Q: What does one-shot HSE06 on r2SCAN+rVV10 orbitals and geometries give for a free-standing (111) slab of polar orthorhombic (Pca21) HfO2 with 5 cation layers (polar axis: c, cell area: 45 Å², positive face: N replaces O, negative face: H⁺ added, 1 of each per cell) (remark: not checked against measurements)?
A: The ΔE_rxn per surface charge pair for bare slab + NH3 → modified slab + H2O is 0.374 eV.

Task: estimate the r2SCAN+rVV10 result for a short-circuited Mo(110)/wurtzite Al0.67Sc0.33N(0001)/Mo(110) capacitor (8 cation planes thick, ordered alloy with zigzag chains of the rarer cation, bcc Mo strained to fit the film, single domain, with Ga in place of all the outermost cations at its top interface, polarized away from the top interface) (remark: not checked against measurements; an interface reacted).
Answer: ΔΦ_Bn (top interface, vs. stoichiometric interface) -0.41 eV

Task: estimate the r2SCAN on r2SCAN+rVV10 geometries result for intact adsorbed GaEt3 on hydroxyl-covered monoclinic ZrO2(-111) with a bridging OH density of 4.5 × 10¹⁴ cm⁻² (adsorbate coverage of 0.75 per nm²) (remark: a bond of the surface opens).
Answer: adsorption-induced vacuum level shift ΔE_vac (relative to the surface without adsorbate) 0.31 eV

Q: What does r2SCAN give for Re diffusing by the vacancy mechanism in NiAl (space group No. 221) (on the Ni sublattice, in a pair with one Ni vacancy)?
A: The Re magnetic moment at the saddle point is 0 Bohr magnetons, the defect relaxation volume in the saddle-point configuration is 5.7 Å3 and the minimum Re-Al distance at the transition state is 2.40 Å.

Q: What does r2SCAN+rVV10//rev-vdW-DF2 give for the loss of one Cl atom from adsorbed RuCl3 to the Al/Ru-terminated RuAl(110) surface, leaving RuCl2* and Cl* (remark: this method puts whole depositions too far uphill; the slab's lower magnetic state isn't used)?
A: The surface reaction energy ΔE, each adsorbate in its own cell is -0.44 eV.

Task: estimate the HISS result for the O-site F dopant in amorphous InGaZnO (In/Ga/Zn = 1/2/1) (at an O site with original bond lengths of 1.87 and 1.91 Å (Zn–O) and 1.99 Å (In–O)) (remark: a learned potential made the glass; not checked against measurements; one site in one model).
Answer: Fermi level, counted upwards from the conduction band minimum, at which the ion takes two electrons and parts into a neutral O vacancy and a distant ion (charge +1) -0.25 eV

Q: What does r2SCAN give for an O atom (bonded to 2 Ga and 1 Zn; 3.84 Å from the defect) at interstitial H (charge -1; as a hydroxyl; nearest metals Ga at 2.3 Å, Zn at 2.4 Å, Zn at 2.6 Å, Zn at 2.7 Å and Zn at 3.0 Å) in amorphous gallium zinc oxide with an atomic Ga:Zn ratio of 1:2 (remark: not checked against measurements; a learned potential made the glass; metals trap two of the electrons, and in HSE06 such forms are almost never as stable as charge +1; includes a lasting rearrangement of the glass; without the cell's charged background, about 0.2 eV higher per unit of positive charge; with the core hole its sign may differ)?
A: The initial-state O 1s core-level shift (CLS) from the mean O binding energy in the defect-free film is 0.36 eV and the initial-state O 1s core-level binding energy shift relative to the same atom in the defect-free structure is 0.18 eV.

Q: What does r2SCAN give for an added helium atom in amorphous Ta36Si14N50 (in one cell, at the highest saddle of the easiest endless path, with nearby atoms Ta 1.88, N 1.96, N 1.97, N 1.99, N 2.16, Ta 2.29, Ta 2.41 Å away) (remark: a learned potential made the glass)?
A: The He Bader charge is -0.07 e, the approximate partial atomic volume of helium is 0.0 Å3 and the largest displacement magnitude among host atoms (on N) is 0.46 Å.

Q: What does r2SCAN with a full core hole give for an O atom (of a hydroxyl; neighbours Ga at 1.98 Å (which has 5 O), Ga at 2.10 Å (5 O), In at 2.14 Å (6 O); H at 1.005 Å; 1.01 Å from the defect) at interstitial H (charge +1; as a hydroxyl; nearest metals Ga at 2.5 Å, Ga at 2.6 Å, In at 2.7 Å, In at 2.8 Å and In at 2.9 Å) in amorphous In-Ga oxide (In:Ga = 2:1) (1 eV broadening, energy scale calibrated to ZnO's measured peak) (remark: such values missed their lab check; a learned potential made the glass)?
A: The oxygen K-edge XAS onset (0.25 Mb cross-section threshold) is 533.94 eV, the centroid energy of the O K-edge absorption spectrum between 528 and 548 eV is 539.99 eV, the energy position of peak 1 of 3 in the O K-edge X-ray absorption near-edge structure is 535.6 eV, the hν at the 2nd of 3 O K-edge absorption maxima is 538.5 eV and the hν at O K-edge XAS peak 3 of 3 is 541.4 eV.

Q: What does r2SCAN+rVV10//rev-vdW-DF2 give for the reaction Zr(CH3NCH2)(N(CH3)2)3* → Zr(N(CH3)2)3* + CH3NCH2* on Al-terminated D023-ZrAl3(110) (remark: the same calculation in rev-vdW-DF2 missed its lab check)?
A: The energy barrier for the surface reaction from the adsorbed initial state is 0.90 eV.

Q: What does r2SCAN give for a substitutional B impurity at the Ga site complexed with a substitutional Cd impurity at the Ga site (B_Ga–Cd_Ga) in GaN (charge -1, C1 symmetry, local vibrational mode: the 3rd highest of 7) (remark: may lie within the host's longitudinal optical band)?
A: The fractional contribution to the kinetic energy of the mode from one nitrogen atom located 1.65 Å from the defect boron is 0.05 and the angle between the c axis and the displacement of the defect B atom is 56 degrees.

Task: estimate the r2SCAN with semicore states result for a Ga atom (bonded to 4 O at 1.82 to 1.91 Å) (the higher in coupling of 2 such) in amorphous Ga-Zn oxide (Ga:Zn = 1:1) (defect-free, quenched sample 3) (remark: such values missed their lab check; a learned potential made the glass).
Answer: ⁷¹Ga QCC (C_Q) 18.2 MHz

Task: estimate the RPBE result for La diffusion along the coincidence interface between Rh (111) and the Al-terminated (0001) face of α-Al2O3 (commensurate 3:1 interface supercell, rotated 30°, Al2O3 strained -2.2%/-2.2%) (remark: the same calculation in r2SCAN missed its lab check; an idealized interface; the cell's two interfaces act on each other across the thin layer).
Answer: diffusion barrier of the La_RhV_Rh pair along [-101] 2.41 eV and diffusion barrier of the La_RhV_Rh pair along [1-21] 2.41 eV

Task: estimate the B3LYP-D4/C-PCM with no outer waters result for the water-solvated [Mg(C6H6O7)(H2O)3] complex (octahedral, singlet, ligand bound by 1 alcohol OH and 2 carboxyl O, protonated at carboxyl O and coordinated alcohol O; ligand, in any protonation state: citrate).
Answer: highest harmonic vibrational frequency 3837 1/cm

Task: estimate the r2SCAN on HSE06 geometries result for a substitutional Co impurity at the La site (Co_La) in A-type La2O3 (charge state -2, total spin 1, approximate point group C1).
Answer: total spin population on the Co atoms 1.95 electrons, total spin population on the La atoms -0.04 electrons and total spin population on the O atoms 0.09 electrons

Task: estimate the r2SCAN result for C on N's site next to Li on Al's site in wurtzite AlN (space group P63mc) (charge -1, atom: Li with 3 N at 1.94 to 1.95 Å and 1 C at 2.49 Å, part of the defect).
Answer: ground-state partial charge on lithium from Bader analysis 0.82 e

Q: What does BEEF-vdW on rescaled rev-vdW-DF2 geometries give for Rh on one top-plane Si site of the Si-terminated hexagonal MoSi2(10-11) surface (remark: the same calculation in rev-vdW-DF2 missed its lab check on pure metals)?
A: The substitution energy of Rh for Si relative to bulk Rh and bulk Si is 0.60 eV and the solute segregation energy (zero at the corresponding site 4.5 Å deep, negative where this site is more stable) is -0.87 eV.

Q: What does PBE0-D3(BJ)/SMD//B3LYP-D4 give for Si(CH3)2(NH2)–NHSiH3 + H2O (aqueous Si–N cleavage assisted by NH3, SiCN cluster model) (3 additional explicit water molecules, 1 M etchant, associative mechanism) (remark: this method missed its lab check; ωB97M-V's Si-N barriers are far below those from measured etch rates)?
A: The largest free energy barrier at 25 °C measured from the reactants or any preceding minimum is 84.6 kJ/mol and the per-bond log10 TST rate (rate in s⁻¹) for 1 M etchant at T = 25 °C is -2.0.

Q: What does LC-ωPBE-D3(BJ)/SMD//B3LYP-D4 with no outer waters give for [Fe(H2O)6]³⁺ + C7H6N2 ⇌ [Fe(C7H6N2)(H2O)5]³⁺ + H2O in water (ligand, in any protonation state: benzimidazole) (remark: the same calculation in ωB97M-V/SMD missed its lab check; the method's mean absolute error on like measurements is 10.4 log units)?
A: The log10 of the complex formation constant at 25 °C is 6.2.

Q: What does HISS give for a regular Ga-O bond near the interface of SiO2 on the polar faces of GaN (0.0 Å into the GaN from interface 1, the Ga face, (0001), of GaN against SiO2, total charge 0, reaction: among the atoms of Ga-O + HF, a step that breaks Ga-O, Ga-F and O-H and forms Ga-F, Ga-O and O-H) (remark: one path at one site in one model; not checked against measurements)?
A: The energy of the initial state with respect to the neutral site plus free HF is -1.02 eV and the final-state energy, E_FS, with the bare neutral site and HF in the gas phase as the energy zero is -1.71 eV.

Task: estimate the r2SCAN+rVV10 result for the reaction B-O-H* + InMe3 → B-O-InMe2* + CH4 (next cycle's ligand exchange; following O-H* + BCl3 → O-BCl2* + HCl and then O-BCl2* + H2O → O-BCl(OH)* + HCl and then O-BCl(OH)* + H2O → O-B(OH)2* + HCl; the grafted B is bonded to one O of the surface) on α-cristobalite SiO2(101) with 4.9 single silanols per nm² (1.63 nm² cell).
Answer: TS bond length of the new H-C bond 1.41 Å, TS bond length of the new In-O bond 3.09 Å, saddle-point distance R(O···H) of the bond broken in the reaction 1.23 Å, saddle-point distance R(In···C) of the bond broken in the reaction 2.39 Å and lower bound on the imaginary frequency of the transition state 1077 1/cm

Task: estimate the HISS + transition-state theory with a kT/h prefactor result for an O vacancy near the interface of HfO2/SiO2 on Si(001) (0.3 Å into the Si from interface 1, the upper (001) face of Si against SiO2, total charge 0, reaction: Si-Si + H2O → Si-OH + H-Si) (remark: one path at one site in one model; the molecule starts bonded to another atom; not checked against measurements).
Answer: log10 k_f (k_f in s⁻¹, ZPE-corrected) at 125 °C -29.8 and log10 k_f (k_f in s⁻¹, ZPE-corrected) at 400 °C -12.1

Q: What does harmonic transition-state theory on rev-vdW-DF2 give for the reaction chd* → cyclo[CH2CHCHCHCHCH]* + H* on Ru(0001) precovered with 1.3 dmpd per nm² (1.59 nm² cell, chd: 1,3-cyclohexadiene, dmpd: 2,4-dimethylpentadienyl) (remark: this method missed its lab check on clean surfaces' barriers; any barrier to entering the layer is left out; may be too fast, as any rise to the separated fragments isn't counted)?
A: The log10 of the reactive uptake coefficient at 300 °C, excluding site blocking by the layer is 0.0.

Q: What does LAK on r2SCAN geometries give for an O atom (bonded to 1 Ga and 3 Zn; 3.06 Å from the defect) at interstitial H (charge -1; as a hydroxyl; nearest metals Zn at 2.3 Å, Zn at 2.3 Å, Zn at 2.6 Å, Zn at 2.7 Å and In at 2.8 Å) in amorphous InGaZnO_x (In/Ga/Zn molar ratio 1/3/6) (remark: such values missed their lab check; a learned potential made the glass; metals trap two of the electrons, and in HSE06 such forms are almost never as stable as charge +1; the sign means little, as η is near 1)?
A: The NQCC C_Q for ¹⁷O is 2.88 MHz.

Q: What does r2SCAN+rVV10 give for MoS2 (space group No. 194) (2H polytype, [0001] uniaxial tension, all other stress components zero)?
A: The small-strain Young's modulus is 47 GPa.

Q: What does r2SCAN+rVV10 give for a free-standing (111) slab of polar orthorhombic (Pca21) Hf0.5Zr0.5O2 with 10 cation layers (clean slab, c as the polar axis, Hf layers alternating with Zr layers) (remark: not checked against measurements; the k-mesh can miss a band edge)?
A: The IE (positive polar face) is 3.26 eV, the ionization potential of the negatively polarized surface is 7.22 eV, the electron affinity χ of the positively poled surface is 2.49 eV, the χ (P⁻ surface) is 6.45 eV and the computed E_g (counting any surface states) is 0.8 eV.

Task: estimate the LAK on r2SCAN geometries result for an O atom (bonded to 1 In and 3 Ga; to 1 In and 2 Ga without the defect; 3.00 Å from the defect) at an O vacancy (charge 0; the missing O was bonded to 2 In and 2 Ga; nearest metals In at 1.9 Å, Ga at 1.9 Å, Ga at 2.4 Å, In at 2.4 Å and In at 3.6 Å) in amorphous InGaZnO_x (In/Ga/Zn molar ratio 2/3/1) (remark: such values missed their lab check; a learned potential made the glass).
Answer: NQCC C_Q for ¹⁷O 4.17 MHz

Task: estimate the CCSD(T)//ωB97X-D3(BJ) result for the gas-phase dissociative ionization e⁻ + CoCp(C2H4) → CoCp + C2H4⁺ + 2 e⁻ (remark: not checked against measurements; spin-contaminated).
Answer: E_th (thermochemical, 0 K) 12.30 eV

Q: What does rev-vdW-DF2 give for the reaction Si(CH3)2(CHCH2)* → Si(CH3)(CHCH2)* + CH3* on Al/Cu-terminated θ-CuAl2(101)?
A: The length of the breaking Si-C bond in the transition state is 2.69 Å, the magnitude of the imaginary vibrational wavenumber at the saddle point, slab kept rigid is 124 1/cm, the net adsorbate charge at the transition state from Bader analysis is -1.62 e and the ZPE correction to the forward barrier is -0.06 eV.

Q: What does HSE06 on r2SCAN+rVV10 geometries give for Mg-doped m-Hf0.5Zr0.5O2 (P21/c), 3.12 cat% Mg, with 1.56% compensating O vacancies (Zr16Hf15MgO63 SQS supercell, one configuration, matched to the polar phase's (001) plane at +1% biaxial strain, own lowest-energy orientation) (remark: not checked against measurements)?
A: The film energy relative to the polar orthorhombic phase (Pca2_1) film is -58.1 meV per formula unit.

Task: estimate the PBEsol result for wurtzite ZnO with 25% Be on the cation sublattice ((0001) film with ε_xx = ε_yy = 0% in the film plane, one Zn36Be12O48 SQS supercell, all dipoles reversed together via the layered hexagonal structure) (remark: not checked against measurements).
Answer: ΔE_sw (switching barrier) 231.6 meV per formula unit, ΔE between final and initial polarization states, E_final − E_initial, with dopants kept on their original sites -2.7 meV per formula unit and spontaneous polarisation along c, taken as half the switched charge 92.8 μC/cm2

Task: estimate the r2SCAN+rVV10 result for a neutral S atom on Si's site in H-covered Si(001)-2×1, strained by −3.0% in its plane (2.22 nm² cell) (remark: a carrier lies partly on the slab's underside; includes a rearrangement of the surface; its k-points omit Γ, so the gap may be too wide; the dopant has lost some of that site's bonds).
Answer: highest occupied level of the slab (with S in the third atomic layer (between the dimer rows), relative to vacuum) -4.82 eV, lowest unoccupied level of the slab (with S in the third atomic layer (between the dimer rows), relative to vacuum) -3.72 eV, highest occupied level of the slab (with S in the fourth atomic layer (between the dimer rows), relative to vacuum) -4.78 eV and lowest unoccupied level of the slab (with S in the fourth atomic layer (between the dimer rows), relative to vacuum) -3.71 eV